Computed values

Calculations on Th2O3I2 (P-3m1) with r²SCAN+rVV10 yield a magnetic moment of 0.00 μ_B/atom.
With HSE06 hybrid DFT, we obtain for silver vanadium phosphorus oxide (C2/m) a calculated direct band gap of 3.34 eV.
With GGA-PBEsol, we obtain for CoOsIr2 (P-3m1) a magnetic moment of 0.00 μ_B/atom.
Calculations on bismuth dioxide (C2/c) (gap: HSE06, wavelength: 589, thickness: 500) with r2SCAN meta-GGA yield a calculated Kane energy at the minimum direct band gap of 0.10 eV.
With HSE06 hybrid DFT, we obtain for Ca2C3 (Fdd2) a calculated direct band gap of 2.08 eV.
Calculations on SrCaMg2Si2 (Pmc21) with HSE06 hybrid DFT yield a calculated direct band gap of 0.35 eV.
Calculations on Ta2CrB2 (P4/mbm) with r2SCAN meta-GGA yield a shear modulus μ of 223.2 GPa and an elastic modulus of 535 GPa.
With r²SCAN+rVV10, we obtain for ZrICl2 (Pmmn) an E_f of -1.76 eV per atom.
With r²SCAN+rVV10, we obtain for EuBi2O4Cl (P4/mmm) a bulk modulus of 80 GPa, a shear modulus μ of 41 GPa and an elastic modulus of 106 GPa.
Calculations on lithium orthoniobate (I-42m) with r2SCAN meta-GGA yield an E_f of -2.58 eV per atom.
With r2SCAN meta-GGA, we obtain for ZrTa4N5 (R-3m) a volume per atom of 10.9 A^3/atom.
With r²SCAN+U, we obtain for CsFeF4 (I41/a) a volume per atom of 20.4 A^3/atom.